Simulation summary

Within HSE06-D3(BJ)//r²SCAN+rVV10, the reaction SiH2CH3* + H* → SiH2* + CH4(g) (elimination from an adsorbed fragment; the group's CH3 leaves with the other site's H) at the two atoms of one dimer (Si-SiH2CH3 and Si-H) on otherwise H-terminated Si(001)-(2×1) (2.36 nm² supercell) (remark: not checked against measurements; may be too high, as the path was followed without spin) is found to have an activation barrier of 2.80 eV.

Within HSE06-D3(BJ)//r²SCAN+rVV10 with a CCSD(T) cluster correction, the etch step (*O)Si(OH)3 + H2O(g) → *OH + Si(OH)4(g) (H2O breaking the last Si-O back bond; once the site has reacted with 1 H2O) on hydroxylated (0001) surface of α-quartz SiO₂ with 9.7 geminal Si-OH groups per nm² (cell area 1.44 nm²) (remark: r2SCAN+rVV10 missed its lab check on barriers; a higher saddle may lie on the way) is found to have an activation barrier (from the adsorbed state) of 1.58 eV, a transition-state energy (relative to the separated reactants) of 0.96 eV and a reverse barrier (from the adsorbed products) of 1.24 eV.